DFT results

We ran r²SCAN on Ni4CuAl (P-1) and found that its ΔHf is -0.20 eV per atom. When ZrNi6Al (P4/mmm, No. 123) is calculated with r²SCAN, the ΔHf is -0.42 eV per atom. When SrPtAl3 (Pnma) is calculated with r²SCAN, the ΔHf is -0.72 eV per atom. When LaY3Al8 (P3m1, No. 156) is calculated with r²SCAN, the ΔHf is -0.54 eV per atom. When Ca5Pd3 (I4/mcm, No. 140) is calculated with r²SCAN, the ΔHf is -0.58 eV per atom. When La2Fe3Co (R-3m) is calculated with r²SCAN, the ΔHf is 0.18 eV per atom. When Li2CaZrCl8 (P-1, No. 2) is calculated with r2SCAN+rVV10, the ΔHf is -2.28 eV per atom. We ran r²SCAN on LaTa2Ru3 (P4/mmm, No. 123) and found that its ΔHf is -0.38 eV per atom.